Compound & Symmetry & Case & Method & Remark & Surface energy σ [J/m²] \\
\hline
W$_5$Re$_2$ (1 1 0) surface & #12 & film 12.9 angstroms in thickness & PET-OMat-S (machine-learned potential) & - & 3.19 \\
CrNi3 & P-6m2 & (11-20) surface, 7.4 Å film & SevenNet-l3i5 (machine-learned potential) & - & 2.67 \\
Al$_4$GeO$_8$ (0 0 1) surface & #12 & film 22.9 angstroms in thickness & DFT-PBEsol & doubtful: it includes the strain energy of another functional's geometry & 1.95 \\
Zr$_2$PtCu (1 1 0) surface & #123 & film 7.0 angstroms in thickness & DFT-PBEsol & - & 1.76 \\